LDA gives cubic Fe3HgC (space group Pm-3m) a total magnetic moment per atom of 0.8 μB per atom.
r2SCAN+rVV10 predicts that hexagonal Cr2SbTe (space group P-6m2) (+2.4% biaxial strain in (0001), no Poisson relaxation) has a total magnetic moment per atom of 1.8 μB per atom.